Simulation summary

| compound | symmetry | system | functional | remark | result |
|---|---|---|---|---|---|
| Ba6Mg6AsP5H6 | P31m | - | r2SCAN | - | reciprocal of the direction-averaged inverse hole effective mass 0.636 mₑ; mixing energy relative to BaMgAsH and BaMgPH in the P3m1 structure 0.357 meV per atom |
| Ag2PdSnF8 | P-1 | - | r2SCAN | doubtful | reciprocal of the direction-averaged inverse hole effective mass 4.291 mₑ |
| InGaSSe2 | R3m | - | r2SCAN+rVV10 | - | reciprocal of the direction-averaged inverse hole effective mass 0.542 mₑ |
| BaSrCa2Sb2O | I4mm | - | MS0 | - | reciprocal of the direction-averaged inverse hole effective mass 0.266 mₑ |
| SnZnSSe | P3m1 | sheet, 3 layers | rVV10 | - | reciprocal of the direction-averaged inverse hole effective mass 1.808 mₑ |
| SbSeCl | R-3m | two-dimensional (2D) nanosheet, number of layers: 3 | rVV10 | - | reciprocal of the direction-averaged inverse hole effective mass 1.707 mₑ |
| Rb2CaH4 | I4/mmm | - | r2SCAN | - | reciprocal of the direction-averaged inverse hole effective mass 1.692 mₑ |
| MgAg2SiTe4 | I-42m | - | HSE06 | - | reciprocal of the direction-averaged inverse hole effective mass 0.295 mₑ |
| As2OS2 | C2/m | - | r2SCAN+D3(BJ) | doubtful | reciprocal of the direction-averaged inverse hole effective mass 0.988 mₑ |
| MgHg2SSe2 | Cmc21 | - | r2SCAN+SOC | - | reciprocal of the direction-averaged inverse hole effective mass 0.259 mₑ |
| Pb2CdSe2Te | P-3m1 | - | PBEsol | - | reciprocal of the direction-averaged inverse hole effective mass 0.585 mₑ; Hill-averaged shear modulus G_H 21.90 GPa; aggregate Young's modulus Y (VRH) 58.10 GPa; C11 81.12 GPa; C12 42.61 GPa |
| La4YAl3O12 | P-1 | - | PBEsol | doubtful | reciprocal of the direction-averaged inverse hole effective mass 1.079 mₑ |
| Ga2ScIn3N6 | P1 | - | SOGGA11 | doubtful | reciprocal of the direction-averaged inverse hole effective mass 0.430 mₑ |
| Al4ZrSiO10 | Amm2 | - | MN15-L | - | reciprocal of the direction-averaged inverse hole effective mass 1.260 mₑ |
| K3H2F | Immm | - | r2SCAN | - | reciprocal of the direction-averaged inverse hole effective mass 1.847 mₑ |
| Li4OBrCl | Cmcm | - | PBEsol | doubtful | reciprocal of the direction-averaged inverse hole effective mass 1.649 mₑ |
| Sn4GeS4Se6 | Cm | two-dimensional (2D) nanosheet, number of layers: 2 | rVV10 | - | reciprocal of the direction-averaged inverse hole effective mass 0.422 mₑ |
| ZrSSe | P2/m | two-dimensional (2D) nanosheet, number of layers: 2 | vdW-DF | - | reciprocal of the direction-averaged inverse hole effective mass 0.199 mₑ |
| AlIn2GaP3Sb | Pm | - | r2SCAN+rVV10+SOC | - | reciprocal of the direction-averaged inverse hole effective mass 0.170 mₑ; mixing energy relative to In3GaP3Sb and Al3GaP3Sb in the Amm2 structure 4.974 meV per atom |
| TaNbS5 | C2 | - | r2SCAN | - | reciprocal of the direction-averaged inverse hole effective mass 0.491 mₑ; mixing energy relative to Ta2S5 and Nb2S5 in the C2/c structure 0.543 meV per atom |
| SnAt2 | P63mc | sheet, 1 layer | r2SCAN+rVV10 | - | reciprocal of the direction-averaged inverse hole effective mass 0.742 mₑ |
| K2O6IBr | R3m | - | SCAN | - | reciprocal of the direction-averaged inverse hole effective mass 0.976 mₑ |
| Sr2ScBiO6 | R-3 | - | PBEsol | doubtful | reciprocal of the direction-averaged inverse hole effective mass 2.647 mₑ |
| Mg3Se2Te | Cc | - | LDA | doubtful | reciprocal of the direction-averaged inverse hole effective mass 0.883 mₑ |